DFT results

## clean AlSb(110) surface, neutral Zn atom on Al's site, A = 1.61 nm² per surface cell
RPBE//r2SCAN+rVV10 results
remark: r2SCAN+rVV10 missed its lab check
segregation energy from the 6th layer to the outermost layer, negative when segregation is favoured: -0.30 eV
ΔE_seg(L6→L2), negative for favourable segregation: 0.04 eV
ΔE_seg from layer 6 to layer 3, negative when the atom prefers layer 3: 0.02 eV
E_seg, 6th → 4th layer (negative if favorable): 0.00 eV

## clean GaP(110) surface, neutral Al atom on Ga's site, A = 1.25 nm² per surface cell
r2SCAN+rVV10 results
remark: this method missed its lab check
segregation energy from the 6th layer to the outermost layer, negative when segregation is favoured: 0.19 eV
ΔE_seg(L6→L2), negative for favourable segregation: -0.04 eV
ΔE_seg from layer 6 to layer 3, negative when the atom prefers layer 3: 0.01 eV
E_seg, 6th → 4th layer (negative if favorable): 0.00 eV

## clean AlAs(110), neutral Cd atom on Al's site, 1.36 nm² cell
rev-vdW-DF2//r2SCAN+rVV10 results
remark: r2SCAN+rVV10 missed its lab check
segregation energy from the 6th layer to the outermost layer, negative when segregation is favoured: -0.63 eV
ΔE_seg(L6→L2), negative for favourable segregation: -0.17 eV
ΔE_seg from layer 6 to layer 3, negative when the atom prefers layer 3: -0.07 eV
E_seg, 6th → 4th layer (negative if favorable): -0.01 eV

## clean InP(110) surface, neutral Al atom on In's site, A = 1.47 nm² per surface cell
ωB97M-V//r2SCAN+rVV10 results
remark: r2SCAN+rVV10 missed its lab check
segregation energy from the 6th layer to the outermost layer, negative when segregation is favoured: 0.25 eV
ΔE_seg(L6→L2), negative for favourable segregation: -0.04 eV
ΔE_seg from layer 6 to layer 3, negative when the atom prefers layer 3: 0.00 eV
E_seg, 6th → 4th layer (negative if favorable): -0.01 eV